An ultrathin sheet of VCrCl6 (in-plane uniaxial ε = +1%, ⊥ shortest lattice translation, other dimensions kept constant) was studied in GGA-PBE (remark: doubtful: a control may not isolate what it is meant to, or may not be quite as described), where its ionization potential (IP) equals 6.08 eV.
Within DFT-LDA, an ultrathin sheet of La2O2Sb2Se3S (remark: doubtful) is found to have an ionization potential (IP) of 5.05 eV.
An ultrathin sheet of indium(II) sulfide (InS) was studied in DFT-LDA, where its ionization potential (IP) equals 6.57 eV.
Within RPBE, a sheet of SnSeS (+0.75% biaxial strain in its plane) is found to have an ionization potential (IP) of 6.25 eV.